formula & case & functional & partial charge on Pt from IAO population analysis [e] & intrinsic atomic orbital charge on the hydrogen sulfate ligand [e] & average intrinsic atomic orbital (IAO) charge per coordinated water molecule [e] & intrinsic atomic orbital (IAO) charge of the most positive hydrogen [e] \\
\hline
aqueous [Pt(HSO4)(H2O)3]⁺ ion & square planar, singlet, ligand bound by 1 sulfuryl O, protonated at sulfuryl O; ligand, in any protonation state: sulfate & ωB97M-V/SMD//B3LYP-D4 with no outer waters & 0.96 & -0.66 & 0.23 & 0.459 \\